HfMo<sub>3</sub>N<sub>4</sub> (space group P-3m1), biaxially strained by -4.5% in the (0001) plane by GGA-PBE -> density of states within about 0.2 eV of the Fermi level 0.347 states/eV per atom, energy relative to the unstrained cell 89.01 meV/atom, mean in-plane stress, positive in tension -32.34 GPa